Sc2Ni3Ge5 [Cmc2_1, #36]
functional: r2SCAN
bulk modulus B_0: 121 GPa

Mn3GaN [Pm-3m, #221]
functional: r2SCAN
volumetric mass density: 6.52 g/cm³
formation energy ΔE_cp relative to the most competing phases: -13 meV atom⁻¹
cohesive energy: 3.87 eV per atom
total DOS at the Fermi energy: 0.53 per eV per atom

Hg3In2Se6 [R3, #146]
functional: r2SCAN+rVV10
bulk modulus B_0: 34 GPa

Nb3N2 [R-3c, #167]
functional: r2SCAN+rVV10
elongation of the crystal's equilibrium form: 1.13
equilibrium morphology flatness: 1
average surface energy of the equilibrium crystal shape: 2.66 J m⁻²
formation energy of a 5 nm nanoparticle: -0.937 eV per atom
ECS sphericity: 0.95

alpha-Ge, Ni_{Ge} defect
functional: the study of a defect (r2SCAN, against HSE06's band edges)
energy of formation of the defect with the Fermi energy at the gap centre, in the growth limit that favours it: 1.54 eV

PmAg3Te3 [R-3, #148]
functional: r2SCAN+rVV10
bulk modulus B_0: 43 GPa

Ge4Te3Se [P-1]
functional: HSE06
calculated bandgap energy: 0.9 eV

CdSb4Te7(10-12) slab [P-3m1, #164]
functional: r2SCAN+rVV10
surface energy per unit area: 0.4 J m⁻²

Nb3Ir5 [Cmmm, #65]
functional: r2SCAN
elongation of the crystal's equilibrium form: 1.01
equilibrium morphology flatness: 1.01
average surface energy of the equilibrium crystal shape: 2.60 J m⁻²
formation energy of a 5 nm nanoparticle: -0.259 eV per atom
ECS sphericity: 0.94

Ba15Zr12Ti4SnO48 [R3m, #160]
functional: r2SCANh
formation energy: -3.5 eV per atom

TiSiO4(110) slab [Cmmm, #65]
functional: r2SCAN
surface energy per unit area: 0.8 J m⁻²

BiGeTe3 [P-31m]
functional: r2SCAN+D4
volumetric mass density: 6.40 g/cm³
formation energy ΔE_cp relative to the most competing phases: -33 meV atom⁻¹